## m-HfO2, hafnium vacancy complexed with an oxygen vacancy, charge -3, spin 1/2, on the O site with 3 Hf at a mean 2.08 Å, about C1 symmetry, nucleus: Hf with 7 O at 2.05 to 2.25 Å, 3.37 Å from the atom with the most spin
HSE06 results
remark: hardly checked against measurements for such a metal; the orbital term is left out, and may be large; the isotropic part lacks core polarization
isotropic ¹⁷⁷Hf hyperfine coupling a: 23.2 MHz
axial ¹⁷⁷Hf hyperfine coupling b (A∥ = a + 2b): -0.51 MHz